DFT results

| Compound | System | Theory | Remark | Si 2p3/2 core-level binding energy (CLBE, from the surface's pre-adsorption vacuum level, aligned to one measured peak) [eV] | Si 2p3/2 binding energy shift relative to the substrate peak [eV] |
|---|---|---|---|---|---|
| Si(100)-(2×1), with one OH and one H on each dimer, and every OH on the same side of the row | surface Si atom (bonded to O and 2 Si, and to O of the adsorbate; 1.4 Å below the adsorbate-free surface's top heavy atom) beside reacted HCHO (inserted into a surface Si-Si bond), coverage 0.85 per nm² | PBEsol ΔSCF on r2SCAN+rVV10 geometries | the surface is metastable, as it has a lower form; other products may be lower | 105.21 | 1.50 |